Calculated properties

NaLa2RuO6 in P21/c by r²SCAN → ΘCW -51 K